Calculated properties

compound, space group, method, remark, result
CoNi₇, "R3̄m, #166", PBEsol, -, magnetic moment 0.71 Bohr magnetons per atom
CdMg₅, "Amm2, #38", BLYP, doubtful, density of states within about 0.2 eV of the Fermi energy 0.362 states/eV per atom